Calculated properties

Formula  Symmetry  Method  Result
monoclinic MgZn(TeO3)2  C2/c, No. 15  DFT-r2SCAN  average atomic basin volume of magnesium from Bader analysis 5.2 Å^3; average atomic basin volume of zinc from Bader analysis 10.9 Å^3; average atomic basin volume of tellurium from Bader analysis 17.8 Å^3; average atomic basin volume of oxygen from Bader analysis 15.3 Å^3
hexagonal Hf3Ni2Zn3  P-62m, No. 189  DFT-r2SCAN  average atomic basin volume of hafnium from Bader analysis 14.4 Å^3; average atomic basin volume of nickel from Bader analysis 16.7 Å^3; average atomic basin volume of zinc from Bader analysis 17.7 Å^3
orthorhombic Ta6RhPt5  Immm, No. 71  DFT-r2SCAN  average atomic basin volume of tantalum from Bader analysis 13.5 Å^3; average atomic basin volume of rhodium from Bader analysis 16.7 Å^3; average atomic basin volume of platinum from Bader analysis 19.0 Å^3
tetragonal MgHf4Co5  P4/mmm, No. 123  DFT-r2SCAN  average atomic basin volume of magnesium from Bader analysis 5.8 Å^3; average atomic basin volume of hafnium from Bader analysis 14.0 Å^3; average atomic basin volume of cobalt from Bader analysis 18.9 Å^3
tetragonal Ag12ZnAl3  P4/mmm, No. 123  DFT-r2SCAN  average atomic basin volume of silver from Bader analysis 18.0 Å^3; average atomic basin volume of zinc from Bader analysis 13.9 Å^3; average atomic basin volume of aluminum from Bader analysis 12.0 Å^3
orthorhombic C10H10Cl6N2Pt  Ibam, No. 72  r2SCAN+rVV10  average atomic basin volume of nitrogen from Bader analysis 13.6 Å^3; average atomic basin volume of hydrogen from Bader analysis 4.5 Å^3; average atomic basin volume of platinum from Bader analysis 14.2 Å^3; average atomic basin volume of carbon from Bader analysis 10.4 Å^3; average atomic basin volume of chlorine from Bader analysis 27.9 Å^3
triclinic NaCu2RuCl8  P-1, No. 2  r2SCAN+U+rVV10  average atomic basin volume of sodium from Bader analysis 9.4 Å^3; average atomic basin volume of copper from Bader analysis 13.4 Å^3; average atomic basin volume of ruthenium from Bader analysis 12.5 Å^3; average atomic basin volume of chlorine from Bader analysis 27.1 Å^3
hexagonal Y3Mg3Pt2Au  P-62m, No. 189  DFT-r2SCAN  average atomic basin volume of yttrium from Bader analysis 16.5 Å^3; average atomic basin volume of magnesium from Bader analysis 7.4 Å^3; average atomic basin volume of platinum from Bader analysis 39.5 Å^3; average atomic basin volume of gold from Bader analysis 43.9 Å^3
monoclinic KAmW2O8  C2/m, No. 12  DFT-r2SCAN  average atomic basin volume of potassium from Bader analysis 18.8 Å^3; average atomic basin volume of americium from Bader analysis 17.0 Å^3; average atomic basin volume of tungsten from Bader analysis 9.1 Å^3; average atomic basin volume of oxygen from Bader analysis 14.0 Å^3
orthorhombic Ca3Ag9Ga2  Immm, No. 71  DFT-r2SCAN  average atomic basin volume of calcium from Bader analysis 14.8 Å^3; average atomic basin volume of silver from Bader analysis 23.5 Å^3; average atomic basin volume of gallium from Bader analysis 19.3 Å^3
monoclinic Ca2AcPaSb4  P2/m, No. 10  r2SCAN+rVV10  average atomic basin volume of calcium from Bader analysis 15.5 Å^3; average atomic basin volume of actinium from Bader analysis 27.0 Å^3; average atomic basin volume of protactinium from Bader analysis 24.3 Å^3; average atomic basin volume of antimony from Bader analysis 45.9 Å^3
La3HfP4  Cmmm  DFT-r2SCAN  average atomic basin volume of lanthanum from Bader analysis 21.8 Å^3; average atomic basin volume of hafnium from Bader analysis 15.0 Å^3; average atomic basin volume of phosphorus from Bader analysis 29.6 Å^3